Q: What does r2SCAN give for the (1 0 1) surface of orthorhombic PbGaO(BO₃) (Pnma)?
A: The specific surface energy is 0.71 J m-2.

Task: estimate the r2SCAN result for Ca2Mn2C3 (C2/m).
Answer: bulk modulus 101 GPa

Task: estimate the r2SCAN result for hexagonal Ti₅CuBi₃ (P6₃/mcm).
Answer: volume per atom 18.7 Å^3/atom

Q: What does PBEsol give for orthorhombic TiGeSi (Fdd2)?
A: The crystallographic density Dx is 5.62 g/cm3, the decomposition energy ΔEd (compound minus competing phases) is 22 meV per atom and the DOS at EF is 0.38 per eV per atom.